hydroxylated α-cristobalite SiO<sub>2</sub>(101) (single silanols, 4.9 OH/nm²), band of the bend of OH bonded to Si (mixed with the motion of the slab's own bonds; the lower in wavenumber of 2 such; 2 modes per cell) at the reacting site after the step O-SiMe3* + ZrCl4 → O-ZrCl3* + SiMe3Cl (earlier: SiMe3(NMe2) binds at O-H and loses NMe2 as HNMe2), in-plane cell area of 1.6 nm² by rev-vdW-DF2 (remark: such values missed their lab check in r2SCAN+rVV10; the product may have lower forms; less sure, as it couples to atoms that were held) => intensity-weighted harmonic frequency ΣI_iω_i/ΣI_i 846 cm^-1
clean Si(100)-p(2×2) with buckled dimers, gain peak (mostly the antisymmetric C-H stretch of CH3 bonded to N; the lower in wavenumber of 2 such) in the infrared difference spectrum (after less before, reacting groups only, field normal to the surface, 20 cm-1 line width) of the step HfCp(NMe2)3 → Hf(C5H5)(NMe2)2* + NMe2*, in-plane cell area of 1.2 nm² by r²SCAN+rVV10 (remark: the product may have lower forms) => harmonic vibrational wavenumber ν̃ 3038 cm^-1
wurtzite GaN (P63mc), Sn on Ga's site next to interstitial F, charge +1, C1 symmetry, local vibrational mode: the 3rd highest of 3, mainly a stretch of Ga-F, in a phonon gap by DFT-r2SCAN (remark: its lab check passed, but had no case like this) => ω<sub>harm</sub> 441 cm^-1, harmonic LVM frequency for ¹⁵N instead of ¹⁴N at one nitrogen located 2.17 Å from the defect fluorine 435 cm^-1